{"formula": "gas-phase dissociation NbCl5(NCMe) → NbCl4(NCMe) + Cl", "case": "NCMe: acetonitrile", "xc": "B2GP-PLYP-D3(BJ)//ωB97X-D3(BJ)", "remark": "not checked against measurements", "bond dissociation energy at 0 K [eV]": 2.99}
{"formula": "gas-phase dissociation BMe2(CH2Ph) → BMe2 + CH2Ph", "xc": "B2GP-PLYP-D3(BJ)//ωB97X-D3(BJ)", "remark": "not checked against measurements; spin-contaminated", "bond dissociation energy at 0 K [eV]": 3.97}
{"formula": "gas-phase dissociation SiCl3(hmds) → SiCl2(hmds) + Cl", "case": "hmds: bis(trimethylsilyl)amido", "xc": "ωB97M-V//ωB97X-D3(BJ)", "remark": "not checked against measurements", "bond dissociation energy at 0 K [eV]": 4.76}
{"formula": "gas-phase dissociation Cu(acac)(NMe3) → Cu(NMe3) + acac", "case": "acac: acetylacetonato", "xc": "B2GP-PLYP-D3(BJ)//ωB97X-D3(BJ)", "remark": "not checked against measurements", "bond dissociation energy at 0 K [eV]": 4.27}
{"formula": "gas-phase dissociation Y(OH)(OEt)2 → Y(OEt)2 + OH", "xc": "r²SCAN-D4//ωB97X-D3(BJ)", "remark": "not checked against measurements", "bond dissociation energy at 0 K [eV]": 5.09}
{"formula": "gas-phase ZrCl3(NiPr2) fragmentation yielding ZrCl3 and NiPr2", "xc": "B2GP-PLYP-D3(BJ)//ωB97X-D3(BJ)", "remark": "not checked against measurements", "bond dissociation energy at 0 K [eV]": 4.16}
{"formula": "gas-phase dissociation TeH(NHtBu) → TeH + NHtBu", "xc": "CCSD(T)//ωB97X-D3(BJ)", "remark": "not checked against measurements", "bond dissociation energy at 0 K [eV]": 1.97}
{"formula": "loss of the hfac ligand from gas-phase SnCl3(hfac) to give SnCl3", "case": "hfac: hexafluoroacetylacetonato", "xc": "r²SCAN-D4//ωB97X-D3(BJ)", "remark": "not checked against measurements", "bond dissociation energy at 0 K [eV]": 2.94}
{"formula": "gas-phase dissociation TeH(OtBu) → Te(OtBu) + H", "xc": "r²SCAN-D4//ωB97X-D3(BJ)", "remark": "not checked against measurements", "bond dissociation energy at 0 K [eV]": 2.53}
{"formula": "gas-phase dissociation SeMePh → SePh + CH3", "xc": "PBE0-D3(BJ)//ωB97X-D3(BJ)", "remark": "not checked against measurements", "bond dissociation energy at 0 K [eV]": 2.47}
{"formula": "gas-phase dissociation TeH(NEt2) → TeH + NEt2", "xc": "CCSD(T)//ωB97X-D3(BJ)", "remark": "not checked against measurements", "bond dissociation energy at 0 K [eV]": 1.68}
{"formula": "the gas-phase dissociation Co(SiCl3)(CO) → Co(SiCl3) + CO", "xc": "CCSD(T)//ωB97X-D3(BJ)", "remark": "not checked against measurements", "bond dissociation energy at 0 K [eV]": 1.51}
{"formula": "gas-phase dissociation NbF4(OiPr) → NbF4 + OiPr", "xc": "PBE0-D3(BJ)//ωB97X-D3(BJ)", "remark": "not checked against measurements", "bond dissociation energy at 0 K [eV]": 3.90}
{"formula": "gas-phase dissociation BCl(NMe2)2 → BCl(NMe2) + NMe2", "xc": "CCSD(T)//ωB97X-D3(BJ)", "remark": "not checked against measurements", "bond dissociation energy at 0 K [eV]": 4.79}
{"formula": "the gas-phase dissociation MgCp(SiMe3) → MgCp + SiMe3", "xc": "ωB97M-V//ωB97X-D3(BJ)", "remark": "not checked against measurements", "bond dissociation energy at 0 K [eV]": 2.59}
{"formula": "gas-phase dissociation As(NH2)(NHtBu)2 → As(NHtBu)2 + NH2", "xc": "r²SCAN-D4//ωB97X-D3(BJ)", "remark": "not checked against measurements", "bond dissociation energy at 0 K [eV]": 2.73}
{"formula": "the gas-phase dissociation W(PF3)4 → W(PF3)3 + PF3", "xc": "ωB97M-V//ωB97X-D3(BJ)", "remark": "not checked against measurements", "bond dissociation energy at 0 K [eV]": 1.76}
{"formula": "the gas-phase dissociation Se(NH2)(OtBu) → Se(OtBu) + NH2", "xc": "CCSD(T)//ωB97X-D3(BJ)", "remark": "not checked against measurements", "bond dissociation energy at 0 K [eV]": 2.56}
{"formula": "the gas-phase dissociation AsMe2(OSiMe3) → AsMe2 + OSiMe3", "xc": "r²SCAN-D4//ωB97X-D3(BJ)", "remark": "not checked against measurements", "bond dissociation energy at 0 K [eV]": 3.53}
{"formula": "gas-phase dissociation CoCp(PMe3) → Co(PMe3) + Cp", "xc": "B2GP-PLYP-D3(BJ)//ωB97X-D3(BJ)", "remark": "not checked against measurements; a ground state's spin is unsure", "bond dissociation energy at 0 K [eV]": 4.17}
{"formula": "gas-phase dissociation LaH(iPr)2 → La(iPr)2 + H", "xc": "B2GP-PLYP-D3(BJ)//ωB97X-D3(BJ)", "remark": "not checked against measurements", "bond dissociation energy at 0 K [eV]": 2.88}
{"formula": "gas-phase dissociation Cr(CO)5(CNMe) → Cr(CO)5 + CNMe", "case": "CNMe: methyl isocyanide", "xc": "PBE0-D3(BJ)//ωB97X-D3(BJ)", "remark": "not checked against measurements", "bond dissociation energy at 0 K [eV]": 2.04}
{"formula": "gas-phase dissociation Sb(OH)(OiPr)2 → Sb(OH)(OiPr) + OiPr", "xc": "PBE0-D3(BJ)//ωB97X-D3(BJ)", "remark": "not checked against measurements", "bond dissociation energy at 0 K [eV]": 3.21}
{"formula": "the gas-phase dissociation InMe2(NMe3) → InMe(NMe3) + CH3", "xc": "CCSD(T)//ωB97X-D3(BJ)", "remark": "not checked against measurements", "bond dissociation energy at 0 K [eV]": 1.28}